Simulation summary

With PBEsol, we obtain for the band of the Ge-P stretch of PH2 bonded to Ge (one mode per cell) at the reacting site after the step PH3(g) → PH2* + H* (at the two atoms of one dimer (bare Ge and bare Ge)) on clean, 2×1-reconstructed (001) face of germanium (2.6 nm² supercell) (remark: the product may have lower forms) a ⟨d⟩ of the stretching bonds of 2.344 Å.
With LAK on r2SCAN geometries, we obtain for MgZnO₂ (Pmc2₁) with 1.56% Cl on the O site, 6.6×10²⁰ Cl atoms/cm³ (ordered alloy, periodic array of neutral dopants, site beside 2 Mg and 2 Zn, at the undoped r2SCAN lattice, site symmetry m, no spin-orbit coupling) (remark: the same calculation in HSE06 missed its lab check; another form is close in energy, and other methods may prefer it) a calculated carrier-induced bandgap shift at matched electron density (undoped host, uniform neutralising background) of -0.004 eV, a blue shift of the absorption edge of the undoped host at the same electron concentration in jellium of 0.742 eV, an electron optical mass in the jellium-doped pure host at equal carrier density of 0.440 m_e and an unscreened ω_p of the jellium-compensated pristine host at equal electron concentration of 1.44 eV.
With HSE06 ΔSCF on r2SCAN geometries, we obtain for a Ga atom (neighbours O at 1.84, 1.90 and 1.90 Å; H at 1.59 Å; nearest metal Ga at 2.95 Å; 1.59 Å from the defect) at an O vacancy holding one H (charge +1; as H on metal; the missing O was bonded to 1 Ga and 3 Zn; nearest metals Ga at 1.9 Å, Zn at 2.1 Å, Zn at 2.7 Å, Ga at 2.8 Å and Zn at 3.1 Å) in amorphous ternary oxide containing gallium and zinc in a mole ratio of 1 to 1 (remark: not checked against measurements; a learned potential made the glass; without the cell's charged background, about 0.2 eV higher per unit of positive charge) a Ga 2p XPS binding energy shift vs. the mean over Ga atoms in the defect-free film of 0.58 eV.
Calculations on the reaction Al(CH3COO)* + 2 F* → AlF2(CH3COO)(g) at the added Al atom (originally bonded to 5 F) on α-AlF₃(011̄2) with one extra AlF₃ formula unit (surface unit cell of 1.92 nm²) with RPBE//r2SCAN+rVV10 (remark: not checked against measurements; a state may be metastable) yield an E_des(etch product) of 1.64 eV.
Calculations on an O atom (bonded to 2 In, 1 Ga and 1 Zn at 1.85 to 2.35 Å) in amorphous indium gallium zinc oxide with an atomic ratio of In:Ga:Zn = 2:1:3 (pristine structure from quench run 4) with r2SCAN with semicore states (remark: such values missed their lab check; a learned potential made the glass) yield a C_Q (e²qQ/h) of ¹⁷O of 3.06 MHz.
Calculations on a defect pair of Al-site La and Al-site Zn in alpha-Al₂O₃ (charge 0, spin 1/2, about C1 symmetry, nucleus: O with 4 Al at 1.85 to 1.98 Å, 2.54 Å from the atom with the most spin) with HSE06 yield a smallest-magnitude principal value of the ¹⁷O hyperfine tensor of 0.88 MHz, an oxygen-17 hyperfine interaction tensor eigenvalue with the middle absolute value of 0.92 MHz, a ¹⁷O principal hyperfine coupling constant (largest in magnitude) of -16.5 MHz and a core correction A_1c to the ¹⁷O Fermi-contact hyperfine coupling of 4.60 MHz.
Calculations on an O atom (bonded to 3 Ga; 3.29 Å from the defect) at interstitial H (charge -1; as a hydroxyl; nearest metals Ga at 2.5 Å, Ga at 2.5 Å, Ga at 2.8 Å, Ga at 2.9 Å and Ga at 3.1 Å) in Ga₂O₃ in the amorphous phase with r2SCAN (remark: such values missed their lab check; a learned potential made the glass; metals trap two of the electrons) yield a C_Q (e²qQ/h) of ¹⁷O of 5.84 MHz and a quadrupolar asymmetry parameter η_Q of 0.12.
Calculations on the gas-phase dissociative electron attachment e⁻ + S(OiPr)2 → S(OiPr) + OiPr⁻ with ωB97M-V//ωB97X-D3(BJ) (remark: not checked against measurements) yield a thermodynamic energy threshold E_thr at 0 K of 1.05 eV.
Calculations on an O atom (bonded to 2 In and 1 Ga; 3.60 Å from the defect) at an O vacancy holding one H (charge -1; as H on metal; the missing O was bonded to 2 In and 1 Ga; nearest metals Zn at 1.6 Å, Ga at 1.7 Å, In at 2.3 Å, In at 2.5 Å and In at 3.7 Å) in amorphous indium gallium zinc oxide with an atomic ratio of In:Ga:Zn = 1:2:1 with HSE06 on r2SCAN geometries (remark: such values missed their lab check; a learned potential made the glass; metals trap two of the electrons, and in HSE06 such forms are almost never as stable as charge +1) yield a C_Q (e²qQ/h) of ¹⁷O of 5.67 MHz.
Calculations on an antiparallel-oriented InS-on-SnSe₂ heterobilayer (GaSe-type InS), AbC-AccA (stacking sequence read from the bottom up, capital letters denote anions, lattice-matched by strain) with HSE06 on r2SCAN+rVV10 geometries (remark: not checked against measurements) yield a calculated band gap of 1.5 eV.
With r2SCAN with half a core hole, we obtain for an O atom (neighbours Ga at 1.84 Å (which has 4 O), Ga at 1.88 Å (4 O), Ga at 1.96 Å (5 O)) in amorphous Ga-Zn oxide (Ga:Zn = 1:2) (defect-free, quenched sample 5, 1 eV broadening, energy scale calibrated to ZnO's measured peak) (remark: such values missed their lab check; a learned potential made the glass) an oxygen K-edge photoabsorption onset (defined by σ reaching 0.25 Mb) of 533.30 eV, a center of mass of the O K-edge XAS spectrum between 528 and 548 eV of 539.36 eV, an energy of the 1st of 3 peaks in the oxygen K-edge X-ray absorption spectrum of 535.6 eV, an O K-edge photoabsorption peak location (no. 2 of 3) of 537.9 eV and an O K-edge absorption peak energy (3rd of 3 peaks) of 542.0 eV.
Calculations on the ligand transfer F* + B(CH3)3 → CH3* + BF(CH3)2, which hands CH3 to a top In atom (originally bonded to 6 F) on InF3(01-12) (1.17 nm² cell) with RPBE//r2SCAN+rVV10 (remark: not checked against measurements) yield an adsorption energy of the reactant in the initial state, negative when bound of 0.42 eV, a reaction energy from the separated reactants to the separated products of -0.17 eV, a ΔE_rxn (separated reactants → adsorbed products, before desorption) of -0.15 eV and an energy change on desorption of the gaseous product of -0.02 eV.
With rev-vdW-DF2, we obtain for the C54-TiSi₂(111) surface step Si₃H₈(a) → SiH₃SiH₂SiH₂(a) + H(a) (Si-terminated, 4.4 CH₃CH(CH₃)O/nm² preadsorbed) (1.36 nm² surface supercell) (remark: this method missed its lab check on clean surfaces' barriers; the surface itself rearranges; the layer rearranges into a higher form than its reference, and a lower one may exist; the layer has a lower arrangement that the search missed; the saddle has no imaginary mode on a rigid slab; counts from the reactant's rearranged layer; the top may be too high, as its layer is in a higher form than the reactant's; the search may have missed a lower arrangement of the layer; the barrier may be too low, as DFT didn't follow the whole path) a reverse reaction barrier with respect to separately adsorbed products of 1.68 eV.
Calculations on Y_1 on Rh(111) with RPBE (remark: the same calculation in r2SCAN+rVV10 missed its lab check on barriers) yield a hopping barrier along the easiest diffusion direction of 0.162 eV.
With LAK on r2SCAN geometries, we obtain for a Ga atom (bonded to 5 O; 3.21 Å from the defect) at an O vacancy (charge +2; the missing O was bonded to 2 Ga and 1 Zn; nearest metals Zn at 2.1 Å, Ga at 2.4 Å, Ga at 2.6 Å, Ga at 2.9 Å and Ga at 3.2 Å) in amorphous ternary oxide containing gallium and zinc in a mole ratio of 5 to 1 (remark: such values missed their lab check; a learned potential made the glass) a C_Q (e²qQ/h) of ⁷¹Ga of 13.0 MHz.
Calculations on the reaction Sc(N(CH3)2)3* → Sc(N(CH3)2)2* + N(CH3)2* on Al/Sc-terminated Al3Sc(111) precovered with 10.3 Sc per nm² (2.03 nm² surface supercell) with harmonic transition-state theory on r2SCAN+rVV10//rev-vdW-DF2 (remark: the same calculation in rev-vdW-DF2 missed its lab check on clean surfaces' barriers; may include the slab's own magnetism; may be too fast, as any rise to the separated fragments isn't counted) yield a log10(k_f/s⁻¹) at 200 °C of 5.1, a log10(k_f/s⁻¹) at 300 °C of 6.4, a log10(k_f/s⁻¹) at 400 °C of 7.3 and a reactive sticking coefficient at 300 °C (log10) of 0.0.
With HISS, we obtain for a V_As–F pair near the Al₂O₃/In₀.₅Ga₀.₅As(001) heterointerface, cation-terminated substrate (4.9 Å below interface 1 on the In₀.₅Ga₀.₅As side, top Al₂O₃/cation-terminated In₀.₅Ga₀.₅As(001) interface) (remark: one site in one model; includes a wider rearrangement of the stack; not checked against measurements) a passivation reaction energy E_r (products minus reactants) using F₂ molecules as the reference, with the Fermi level halfway between the In₀.₅Ga₀.₅As band edges of -4.27 eV and a reaction energy of passivation by HF with 1/2 H₂ released (negative if exothermic), E_F at mid-gap of In₀.₅Ga₀.₅As of -1.23 eV.
Calculations on a vacancy of Be next to interstitial H in wurtzite BeO (P63mc) (charge -1, Cs symmetry, local vibrational mode: the 2nd highest of 3, a bend or wag of H across its bond to O) with HSE06 at r2SCAN's lattice (remark: may lie within the host's longitudinal optical band) yield a vibrational frequency in the harmonic approximation of 1123 cm-1.
Calculations on F in an interstitial position in hexagonal Zr (P6₃/mmc, #194) (most favorable position, F 6-fold coordinated by Zr) with r2SCAN yield a smallest ħω of the three localized F modes in a rigid host lattice of 35 meV, a F LVM energy (middle of 3 modes, fixed host) of 35 meV and a highest vibrational mode energy ħω of F (host atoms fixed) of 36 meV.
With rev-vdW-DF2, we obtain for Rh(PF₃) on the Al-precovered (11.9 atoms nm⁻²), Al/Rh-terminated RhAl(110) surface (1.01 nm² surface supercell) a closest Rh(ads)–Al(surf) contact of 2.66 Å, an intramolecular Rh–P bond length of the adsorbed species of 2.18 Å and an intramolecular F–P bond length of the adsorbed species of 1.59 Å.
Calculations on the gas-phase reaction Ti(OMe)4 → Ti(OMe)3 + OMe with a collision-limit estimate on ωB97M(2)//PBE0-D3(BJ) (remark: not checked against measurements) yield an upper limit of log10 k∞ (k∞ in s⁻¹) at 200 °C of -23.5, an upper limit of log10 k∞ (k∞ in s⁻¹) at 300 °C of -15.9 and an upper limit of log10 k∞ (k∞ in s⁻¹) at 400 °C of -10.6.
Calculations on a defect pair of Si-site vanadium and a vacant Si site in 4H-SiC (4H polytype, charge -1, spin 1, on the hexagonal site of Si and the quasi-cubic site of Si, about Cs symmetry, nucleus: Si with 4 C at 1.83 to 1.91 Å, 3.68 Å from the atom with the most spin, mean of 2 alike) with HSE06 (remark: the isotropic part lacks core polarization) yield a smallest-magnitude principal value of the ²⁹Si hyperfine tensor of 11.8 MHz, a ²⁹Si principal hyperfine coupling constant (intermediate in magnitude) of 13.2 MHz and a ²⁹Si principal hyperfine coupling constant of largest magnitude of 13.8 MHz.
With DLPNO-CCSD(T)/CBS//B3LYP-D4 plus ωB97M-V/SMD solvation, we obtain for the reaction of HF with GeH₂(SiH₃)–SiH₃ (model compound for SiGe) that cleaves the Ge–Si linkage in aqueous solution (2 more waters included explicitly, 1 mol dm⁻³ etchant, proceeds directly with no adduct) (remark: this method missed its lab check; ωB97M-V's barriers for Ge and SiGe are far above those from measured etch rates) a Gibbs free energy of activation ΔG‡ at 25 °C for the greatest climb from the reactants or any previously reached minimum of 212.5 kJ/mol and a log10 of the per-bond transition state theory rate in s⁻¹ at 25 °C in 1 M etchant of -24.4.
Calculations on a defect pair of Zr-site La and a vacant O site in zircon (ZrSiO₄) (charge -2, spin 1/2, about Cs symmetry, nucleus: O with 1 Si at 1.72 Å and 2 Zr at 2.08 to 2.21 Å, 4.37 Å from the atom with the most spin, mean of 2 alike) with r2SCAN on HSE06 geometries yield an atomic spin population (Voronoi partitioning) of 0.015 electrons.